DFT results

AlB5As6 (Amm2) | DFT-LDA (remark: doubtful) | DOS within ~0.4 eV of E_F: 0.067 states/eV per atom
magnetite (iron(II,III) oxide) (Fd-3m), under uniaxial strain of -2% in the [001] direction | DFT-LDA | DOS within ~0.4 eV of E_F: 0.537 states/eV per atom | spin polarization around the Fermi energy: -58.36 % | largest single-site spin moment (m_max): 3.400 Bohr magnetons; vs experiment: unstrained Fe3O4 (Fd-3m): ordered moment 3.7 μB (powder, for Fe, 298 K, B (octahedral) site, room temperature uncertain)
rhombohedral Al5Ir (R-3c) | r²SCAN | DOS within ~0.4 eV of E_F: 0.372 states/eV per atom
trigonal Co9TiTa2 (P-3m1), under uniaxial strain of -1.2% in the [0001] direction | GGA-PBE | DOS within ~0.4 eV of E_F: 1.189 states/eV per atom | strain energy E_s: 2.215 meV atom⁻¹ | uniaxial normal stress (compression negative): -5.009 GPa
hexagonal ordered Hf0.5Zr0.5ReSi (P-62m) | GGA-PBEsol | DOS within ~0.4 eV of E_F: 0.263 states/eV per atom
monoclinic NiIrRu2Si8 (P2/m), +1% isotropic strain within the (001) plane | rev-vdW-DF2 | DOS within ~0.4 eV of E_F: 0.430 states/eV per atom
orthorhombic AlB5N3P3 (Amm2) | DFT-LDA | DOS within ~0.4 eV of E_F: 0.294 states/eV per atom
orthorhombic NbTiC2 (Imma) | GGA-PBEsol | DOS within ~0.4 eV of E_F: 0.316 states/eV per atom | E − E(R-3m ordering): 1.260 meV atom⁻¹
monoclinic ZnCrSSe (Cm) | GGA-PBEsol (remark: not the ground state) | DOS within ~0.4 eV of E_F: 0.538 states/eV per atom | largest single-site spin moment (m_max): 3.394 Bohr magnetons
TiMoN2 (P-6), +1.6% biaxial strain in the (0001) plane | r²SCAN | DOS within ~0.4 eV of E_F: 0.284 states/eV per atom | strain energy E_s: 9.961 meV atom⁻¹ | ⟨σ_∥⟩ (tension positive): 9.682 GPa
cubic Al3Te4 (Fd-3m) | r2SCAN+D4 | DOS within ~0.4 eV of E_F: 0.261 states/eV per atom
trigonal PbTiCSn (P3m1), at a pressure of 8 GPa | GGA-PBEsol | DOS within ~0.4 eV of E_F: 0.552 states/eV per atom
Mo4CP2 (P-62m), on the lattice of V4CP2 | SCAN | DOS within ~0.4 eV of E_F: 0.546 states/eV per atom
TiMo4Te6Se4 (P3m1) | rev-vdW-DF2 (remark: doubtful: the average over energy may be far from the value at the Fermi level itself, and can even change the other way) | DOS within ~0.4 eV of E_F: 0.558 states/eV per atom
trigonal Mo3TiSe4Te4 (P3m1) | r2SCAN+rVV10 | DOS within ~0.4 eV of E_F: 0.292 states/eV per atom
rhombohedral Si7C3Ge4 (R3m), under biaxial strain of -3% in the (0001) plane, other dimensions fixed | GGA-PBE | DOS within ~0.4 eV of E_F: 0.173 states/eV per atom | ⟨σ_∥⟩ (tension positive): -6.115 GPa
trigonal MoW2VS8 (P3m1), at a pressure of 1 GPa | DFT-LDA | DOS within ~0.4 eV of E_F: 0.208 states/eV per atom | largest single-site spin moment (m_max): 0.000 Bohr magnetons
monoclinic Ni2Co5Fe7 (P2/m), under biaxial strain of +2% in the (001) plane, other dimensions fixed | GGA-PBEsol | DOS within ~0.4 eV of E_F: 0.969 states/eV per atom | spin polarization around the Fermi energy: -68.15 % | largest single-site spin moment (m_max): 2.750 Bohr magnetons | ⟨σ_∥⟩ (tension positive): 8.694 GPa
trigonal W2NbCN2 (P3m1) | GGA-PBE | DOS within ~0.4 eV of E_F: 0.518 states/eV per atom
monoclinic Ru2NbZrSi2 (Pm), ε = +2% along [100], all other strain components zero | GGA-PBE | DOS within ~0.4 eV of E_F: 0.660 states/eV per atom | strain energy E_s: 5.689 meV atom⁻¹ | uniaxial normal stress (compression negative): 6.076 GPa
Ba3Mg2Hf3Sb10 (Amm2) | GGA-PBE | DOS within ~0.4 eV of E_F: 0.553 states/eV per atom
RuCoNiAl6 (P-3m1), +2% biaxial strain in the (0001) plane | GGA-PBEsol | DOS within ~0.4 eV of E_F: 0.524 states/eV per atom | strain energy E_s: 6.855 meV atom⁻¹ | ⟨σ_∥⟩ (tension positive): 3.506 GPa
orthorhombic Sn2WHfO8 (Pmmm) | SCAN | DOS within ~0.4 eV of E_F: 0.273 states/eV per atom
monoclinic VTaNb4C2N4 (Cm), under uniaxial strain of +2% in the [100] direction | DFT-LDA | DOS within ~0.4 eV of E_F: 0.494 states/eV per atom
orthorhombic CuBaF4 (Cmc21), ε = -3% along [001], all other strain components zero | GGA-PBEsol | DOS within ~0.4 eV of E_F: 0.324 states/eV per atom | strain energy E_s: 5.341 meV atom⁻¹ | uniaxial normal stress (compression negative): -3.508 GPa
trigonal PbSi7C4Ge4 (P3m1) | r²SCAN | DOS within ~0.4 eV of E_F: 0.236 states/eV per atom
hexagonal ScB5N6 (P-6m2) | optB88-vdW | DOS within ~0.4 eV of E_F: 0.116 states/eV per atom
monoclinic Al2CuTi3 (P2/m), +2.25% shear, axes [001] and [010] | DFT-LDA | DOS within ~0.4 eV of E_F: 0.925 states/eV per atom | strain energy E_s: 1.547 meV atom⁻¹ | shearing stress (τ): 1.505 GPa
trigonal CoIrRu (P3m1), under uniaxial strain of -1% in the [11-20] direction | AM05 | DOS within ~0.4 eV of E_F: 1.208 states/eV per atom | largest single-site spin moment (m_max): 1.299 Bohr magnetons
MnFe2Pd9 (P4/mmm), on the lattice of MnFe2Ni9 | GGA-PBE | DOS within ~0.4 eV of E_F: 0.865 states/eV per atom | spin polarization around the Fermi energy: -17.45 % | largest single-site spin moment (m_max): 3.313 Bohr magnetons
tetragonal Mo2Ba3O7 (I4/mmm), -2% isotropic strain within the (110) plane | GGA-PBE | DOS within ~0.4 eV of E_F: 0.356 states/eV per atom
hexagonal MnBe2 (P63/mmc) | GGA-PBEsol | DOS within ~0.4 eV of E_F: 0.631 states/eV per atom